Computed values

When ordered Ba₃Sn₀.₅Ge₀.₅O (Fm3̄m) is calculated with DFT (LDA), the Hill shear modulus is 29.15 GPa, the isotropic Young's modulus in the Voigt–Reuss–Hill (VRH) scheme is 72.35 GPa, the Γ-point frequency of the computational cell's topmost phonon branch is 329.4 cm^-1, the νH is 0.241, the polycrystalline P-wave velocity is 3.834 km s⁻¹ and the transverse acoustic velocity vT in polycrystalline form is 2.239 km s⁻¹.

When Cs2 K3 Rb1 S2 Se3 Te1 (P1) is calculated with PET-MAD-S 1.6 (machine-learned potential), the Hill shear modulus is 7.79 GPa, the isotropic Young's modulus in the Voigt–Reuss–Hill (VRH) scheme is 19.91 GPa, the Γ-point frequency of the computational cell's topmost phonon branch is 373.9 cm^-1, the alloy formation enthalpy from the R3 parent compounds Rb₃K₃TeS₂Se₃ and Cs₃K₃TeS₂Se₃ is 2.110 meV atom⁻¹, the νH is 0.278 and the polycrystalline P-wave velocity is 2.822 km s⁻¹.

When Ge1 In1 Te3 (R3̄) is calculated with DFT (LDA), the Hill shear modulus is 15.60 GPa, the isotropic Young's modulus in the Voigt–Reuss–Hill (VRH) scheme is 39.78 GPa, the c11 is 77.99 GPa, the c12 is 26.64 GPa, the c13 is 13.71 GPa and the c33 is 31.66 GPa.

We ran PET-MAD-S 1.6 (machine-learned potential) on Cu4 Si1 (Cmmm) and found that its Hill shear modulus is 33.32 GPa, its isotropic Young's modulus in the Voigt–Reuss–Hill (VRH) scheme is 91.81 GPa, its νH is 0.378, its polycrystalline P-wave velocity is 4.814 km s⁻¹, its transverse acoustic velocity vT in polycrystalline form is 2.135 km s⁻¹ and its elastic-constant Debye temperature TD is 306.5 K.

We ran DFT-PBEsol on Ag2 Hg1 Sn1 Te4 (I4̄2m) and found that its Hill shear modulus is 13.17 GPa, its isotropic Young's modulus in the Voigt–Reuss–Hill (VRH) scheme is 35.99 GPa, its c11 is 55.96 GPa, its c12 is 39.48 GPa, its c13 is 39.98 GPa and its c33 is 54.27 GPa.

We ran PET-OMAD-S (machine-learned potential) on ordered GaP₀.₂₅As₀.₅Sb₀.₂₅ (Amm2) and found that its Hill shear modulus is 35.86 GPa, its isotropic Young's modulus in the Voigt–Reuss–Hill (VRH) scheme is 89.97 GPa, its νH is 0.254, its Vickers hardness HV from an empirical formula is 5.415 GPa, its polycrystalline P-wave velocity is 4.596 km s⁻¹ and its transverse acoustic velocity vT in polycrystalline form is 2.638 km s⁻¹.

When Ca2 Ir1 Si1 (Amm2) is calculated with PET-OMAD-S (machine-learned potential), the Hill shear modulus is 24.26 GPa, the isotropic Young's modulus in the Voigt–Reuss–Hill (VRH) scheme is 63.90 GPa, the νH is 0.317, the polycrystalline P-wave velocity is 4.107 km s⁻¹, the transverse acoustic velocity vT in polycrystalline form is 2.126 km s⁻¹ and the elastic-constant Debye temperature TD is 248.3 K.

When Ba2 Mo1 O6 Sr1 (Fm3̄m) is calculated with PET-MAD-S 1.6+D3(BJ) (machine-learned potential), the Hill shear modulus is 361.1 GPa, the isotropic Young's modulus in the Voigt–Reuss–Hill (VRH) scheme is 277.3 GPa, the c11 is 494.6 GPa, the c12 is -185.2 GPa, the c44 is 376.0 GPa and the νH is -0.616.